Computed values

formula & system & method & remark & core-level Hf 4f7/2 binding energy (from the vacuum level of the adsorbate-free surface, calibrated to one measured line) [eV] \\
\hline
bare monoclinic HfO2(001) & surface Hf atom (bonded to 6 O; 0.8 Å below the adsorbate-free surface's top heavy atom) beside intact adsorbed SiMe3(NHSiMe3), coverage 0.95 per nm² & HSE06 ΔSCF on r2SCAN+rVV10 geometries & its lab check passed, but had no case like this; the surface is metastable, as it has a lower form; its calibration, in a metal, may not carry over; at best metastable, as a reacted form is lower; a bond of the surface opens; less sure for a transition metal in a compound & 21.85 \\